{"compound": "bare rutile TiO2(110)", "system": "ordered monolayer of the carboxylic acid C7H6O2 (R-COOH → RCOO* + H*, R = phenyl, H* on a surface anion), 5.23 molecules per nm², 2 per cell", "method": "r2SCAN+rVV10 on rev-vdW-DF2 geometries", "remark": "this kind of calculation missed its lab check; sensitive to the slab's thickness; such changes were mostly too negative; not every molecule is bonded to the surface; protons moved, so the layer isn't quite the equation's product", "change in work function on coating (the step in the vacuum level, with no band bending) [eV]": -2.50}
{"compound": "bare Cu(100) surface", "system": "ordered monolayer of the carboxylic acid C13H23F3O2 (R-COOH → RCOO* + ½ H2, R = 12,12,12-trifluorododecyl), 3.16 molecules per nm², 1 per cell", "method": "rev-vdW-DF2", "remark": "this kind of calculation missed its lab check; such changes were mostly too negative", "change in work function on coating [eV]": -0.18}
{"compound": "bare Ag(111) surface", "system": "ordered monolayer of the sulfonic acid C8H18O3S (R-SO3H → RSO3* + ½ H2, R = octyl), 3.97 molecules per nm², 2 per cell", "method": "BEEF-vdW on rev-vdW-DF2 geometries", "remark": "this kind of calculation missed its lab check; such changes were mostly too negative", "change in work function on coating [eV]": -0.81}
{"compound": "Si(110), with one H on each top Si atom", "system": "ordered monolayer of the alkene C10H20 (Si-H* + R-CH=CH2 → Si-CH2CH2R*, R = octyl), 3.19 molecules per nm², 2 per cell", "method": "rev-vdW-DF2", "remark": "this kind of calculation missed its lab check; such changes were mostly too negative", "change in work function on coating (the step in the vacuum level, with no band bending) [eV]": -0.54}
{"compound": "bare NiAl(110)", "system": "ordered monolayer of the alcohol C12H26O (R-OH → RO* + ½ H2, R = dodecyl), 4.33 molecules per nm², 1 per cell", "method": "BEEF-vdW on rev-vdW-DF2 geometries", "remark": "this kind of calculation missed its lab check; such changes were mostly too negative", "change in work function on coating [eV]": -1.83}
{"compound": "bare Pt(111)", "system": "ordered monolayer of the phosphonic acid C4H11O3P (R-PO(OH)2 → RPO3H* + ½ H2, R = butyl), 4.28 molecules per nm², 2 per cell", "method": "rev-vdW-DF2", "remark": "this kind of calculation missed its lab check; such changes were mostly too negative", "change in work function on coating [eV]": -2.09}
{"compound": "bare Ni(111) surface", "system": "ordered monolayer of the phosphonic acid C6H7O3P (R-PO(OH)2 → RPO3H* + ½ H2, R = phenyl), 3.85 molecules per nm², 2 per cell", "method": "r2SCAN+rVV10 on rev-vdW-DF2 geometries", "remark": "this kind of calculation missed its lab check; such changes were mostly too negative", "change in work function on coating [eV]": -1.82}
{"compound": "clean RuO₂(110) surface", "system": "ordered monolayer of the thiol C8H18S (R-SH → RS* + H*, R = octyl, H* on a surface anion), 5.1 molecules per nm², 2 per cell", "method": "rev-vdW-DF2", "remark": "this kind of calculation missed its lab check; r2SCAN+rVV10's magnetism here may be an artefact; such changes were mostly too negative; a packing that reacted further is lower, so the layer may not last; without spin, though the layer may be magnetic", "change in work function on coating [eV]": -2.16}
{"compound": "bare Rh(111)", "system": "ordered monolayer of the carboxylic acid C7H5F9O2 (R-COOH → RCOO* + ½ H2, R = 1H,1H,2H,2H-perfluorohexyl), 2.68 molecules per nm², 1 per cell", "method": "optB88-vdW on rev-vdW-DF2 geometries", "remark": "this kind of calculation missed its lab check; such changes were mostly too negative; noisy by about 0.05 eV", "change in work function on coating [eV]": -0.46}
{"compound": "bare ZrN(100)", "system": "ordered monolayer of the amine C6H7N (R-NH2 → RNH2*, R = phenyl), 3.82 molecules per nm², 2 per cell", "method": "r2SCAN+rVV10 on rev-vdW-DF2 geometries", "remark": "this kind of calculation missed its lab check; such changes were mostly too negative", "change in work function on coating [eV]": -0.35}
{"compound": "bare Ir(111) surface", "system": "ordered monolayer of the sulfonic acid C6H6O3S (R-SO3H → RSO3* + ½ H2, R = phenyl), 4.49 molecules per nm², 2 per cell", "method": "BEEF-vdW on rev-vdW-DF2 geometries", "remark": "this kind of calculation missed its lab check; such changes were mostly too negative", "change in work function on coating [eV]": -3.17}
{"compound": "bare tetragonal SrTiO3(001), SrO-ended", "system": "ordered monolayer of the thiol C10H5F17S (R-SH → RS* + H*, R = 1H,1H,2H,2H-perfluorodecyl, H* on a surface anion), 3.3 molecules per nm², 1 per cell", "method": "r2SCAN+rVV10 on rev-vdW-DF2 geometries", "remark": "this kind of calculation missed its lab check; such changes were mostly too negative", "change in work function on coating (the step in the vacuum level, with no band bending) [eV]": 4.40}
{"compound": "bare Au(111) surface", "system": "ordered monolayer of the phosphonic acid C11H25O4P (R-PO(OH)2 → RPO3H* + ½ H2, R = 11-hydroxyundecyl), 4.58 molecules per nm², 1 per cell", "method": "rev-vdW-DF2", "remark": "this kind of calculation missed its lab check; such changes were mostly too negative; without the herringbone reconstruction", "change in work function on coating [eV]": -0.92}
{"compound": "bare Ta(110) surface", "system": "ordered monolayer of the alkyne C14H26 (R-C≡CH → RCC* + ½ H2, R = dodecyl), 5.21 molecules per nm², 2 per cell", "method": "BEEF-vdW on rev-vdW-DF2 geometries", "remark": "this kind of calculation missed its lab check; such changes were mostly too negative", "change in work function on coating [eV]": -0.83}
{"compound": "H-terminated Ge(100)-(2×1) (one H per dimer atom)", "system": "ordered monolayer of the alkene C8H7F9 (Ge-H* + R-CH=CH2 → Ge-CH2CH2R*, R = 1H,1H,2H,2H-perfluorohexyl), 3.13 molecules per nm², 2 per cell", "method": "optB88-vdW on rev-vdW-DF2 geometries", "remark": "this kind of calculation missed its lab check; such changes were mostly too negative", "change in work function on coating (the step in the vacuum level, with no band bending) [eV]": 0.07}
{"compound": "clean RuAl(110) surface", "system": "ordered monolayer of the amine C18H39N (R-NH2 → RNH2*, R = octadecyl), 3.19 molecules per nm², 2 per cell", "method": "optB88-vdW on rev-vdW-DF2 geometries", "remark": "this kind of calculation missed its lab check; r2SCAN+rVV10's magnetism here may be an artefact; such changes were mostly too negative; noisy by about 0.05 eV", "change in work function on coating [eV]": -2.31}
{"compound": "bare Nb(110) surface", "system": "ordered monolayer of the phosphonic acid C18H39O3P (R-PO(OH)2 → RPO3H* + ½ H2, R = octadecyl), 5.21 molecules per nm², 2 per cell", "method": "r2SCAN+rVV10 on rev-vdW-DF2 geometries", "remark": "this kind of calculation missed its lab check; such changes were mostly too negative", "change in work function on coating [eV]": -2.58}
{"compound": "bare Al(111)", "system": "ordered monolayer of the phosphonic acid C10H6F17O3P (R-PO(OH)2 → RPO3* + H2, R = 1H,1H,2H,2H-perfluorodecyl), 2.42 molecules per nm², 1 per cell", "method": "optB88-vdW on rev-vdW-DF2 geometries", "remark": "this kind of calculation missed its lab check; such changes were mostly too negative; noisy by about 0.05 eV; a thicker slab binds a little more weakly", "change in work function on coating [eV]": 0.53}
{"compound": "bare Ti(0001) surface", "system": "ordered monolayer of the amine C10H6F17N (R-NH2 → RNH2*, R = 1H,1H,2H,2H-perfluorodecyl), 2.25 molecules per nm², 1 per cell", "method": "rev-vdW-DF2", "remark": "this kind of calculation missed its lab check; r2SCAN+rVV10's magnetism here may be an artefact; such changes were mostly too negative; without spin, though the layer may be magnetic", "change in work function on coating [eV]": -1.04}
{"compound": "clean AlN(101̄0) surface", "system": "ordered monolayer of the alcohol C12H26O (R-OH → RO* + H*, R = dodecyl, H* on a surface anion), 4.32 molecules per nm², 2 per cell", "method": "BEEF-vdW on rev-vdW-DF2 geometries", "remark": "this kind of calculation missed its lab check; such changes were mostly too negative", "change in work function on coating (the step in the vacuum level, with no band bending) [eV]": -0.05}
{"compound": "bare Pd(111)", "system": "ordered monolayer of the thiol C4H10S (R-SH → RS* + ½ H2, R = butyl), 5.09 molecules per nm², 1 per cell", "method": "rev-vdW-DF2", "remark": "this kind of calculation missed its lab check; r2SCAN+rVV10's magnetism here may be an artefact; such changes were mostly too negative", "change in work function on coating [eV]": -1.77}
{"compound": "unpassivated (0001) face of hexagonal La₂O₃", "system": "ordered monolayer of the amine C12H27N (R-NH2 → RNH2*, R = dodecyl), 4.99 molecules per nm², 2 per cell", "method": "BEEF-vdW on rev-vdW-DF2 geometries", "remark": "this kind of calculation missed its lab check; such changes were mostly too negative", "change in work function on coating (the step in the vacuum level, with no band bending) [eV]": -1.41}
{"compound": "hydroxylated α-Al2O3(0001), with 15.3 bridging OH per nm²", "system": "ordered monolayer of the aminosilane C10H16F9NSi (O-H* + R-SiMe2(NMe2) → O-SiMe2R* + HNMe2, R = 1H,1H,2H,2H-perfluorohexyl), 2.04 molecules per nm², 2 per cell", "method": "rev-vdW-DF2", "remark": "this kind of calculation missed its lab check; such changes were mostly too negative", "change in work function on coating (the step in the vacuum level, with no band bending) [eV]": 0.99}
{"compound": "H-terminated diamond(111), with one H on each top C atom", "system": "ordered monolayer of the alkene C12H7F17 (C-H* + R-CH=CH2 → C-CH2CH2R*, R = 1H,1H,2H,2H-perfluorodecyl), 3.65 molecules per nm², 2 per cell", "method": "r2SCAN+rVV10 on rev-vdW-DF2 geometries", "remark": "this kind of calculation missed its lab check; such changes were mostly too negative", "change in work function on coating (the step in the vacuum level, with no band bending) [eV]": 1.25}
{"compound": "bare CoSi2(111), ending in a Si-Co-Si trilayer", "system": "ordered monolayer of the thiol C12H26S (R-SH → RS* + ½ H2, R = dodecyl), 4.1 molecules per nm², 2 per cell", "method": "optB88-vdW on rev-vdW-DF2 geometries", "remark": "this kind of calculation missed its lab check; such changes were mostly too negative; noisy by about 0.05 eV", "change in work function on coating [eV]": -1.64}
{"compound": "bare monoclinic ZrO₂(001) substrate", "system": "ordered monolayer of the sulfonic acid C6H6O3S (R-SO3H → RSO3* + H*, R = phenyl, H* on a surface anion), 3.73 molecules per nm², 1 per cell", "method": "r2SCAN+rVV10 on rev-vdW-DF2 geometries", "remark": "this kind of calculation missed its lab check; such changes were mostly too negative; the surface may rebuild to a lower form; includes a rearrangement of the surface", "change in work function on coating (the step in the vacuum level, with no band bending) [eV]": -2.06}
{"compound": "clean rutile GeO₂(110)", "system": "ordered monolayer of the carboxylic acid C5H10O2 (R-COOH → RCOO* + H*, R = butyl, H* on a surface anion), 3.74 molecules per nm², 2 per cell", "method": "optB88-vdW on rev-vdW-DF2 geometries", "remark": "this kind of calculation missed its lab check; sensitive to the slab's thickness; such changes were mostly too negative", "change in work function on coating (the step in the vacuum level, with no band bending) [eV]": -2.41}
{"compound": "clean rutile SnO₂(110)", "system": "ordered monolayer of the amine C4H11N (R-NH2 → RNH2*, R = butyl), 4.66 molecules per nm², 2 per cell", "method": "optB88-vdW on rev-vdW-DF2 geometries", "remark": "this kind of calculation missed its lab check; sensitive to the slab's thickness; such changes were mostly too negative; not every molecule is bonded to the surface", "change in work function on coating (the step in the vacuum level, with no band bending) [eV]": -2.17}
{"compound": "β-Ga₂O₃, clean (010) surface", "system": "ordered monolayer of the carboxylic acid C19H38O2 (R-COOH → RCOO* + H*, R = octadecyl, H* on a surface anion), 1.46 molecules per nm², 1 per cell", "method": "BEEF-vdW on rev-vdW-DF2 geometries", "remark": "this kind of calculation missed its lab check; such changes were mostly too negative", "change in work function on coating (the step in the vacuum level, with no band bending) [eV]": -1.26}
{"compound": "clean TiC(100) surface", "system": "ordered monolayer of the thiol C4H10S (R-SH → RS* + ½ H2, R = butyl), 4.29 molecules per nm², 2 per cell", "method": "optB88-vdW on rev-vdW-DF2 geometries", "remark": "this kind of calculation missed its lab check; such changes were mostly too negative; noisy by about 0.05 eV", "change in work function on coating [eV]": -1.99}
{"compound": "clean TiN(100) surface", "system": "ordered monolayer of the sulfonic acid C4H10O3S (R-SO3H → RSO3* + ½ H2, R = butyl), 3.2 molecules per nm², 2 per cell", "method": "BEEF-vdW on rev-vdW-DF2 geometries", "remark": "this kind of calculation missed its lab check; such changes were mostly too negative", "change in work function on coating [eV]": 0.98}
{"compound": "bare Co(0001) surface", "system": "ordered monolayer of the amine C10H6F17N (R-NH2 → RNH2*, R = 1H,1H,2H,2H-perfluorodecyl), 3.81 molecules per nm², 2 per cell", "method": "BEEF-vdW on rev-vdW-DF2 geometries", "remark": "this kind of calculation missed its lab check; such changes were mostly too negative", "change in work function on coating [eV]": -1.44}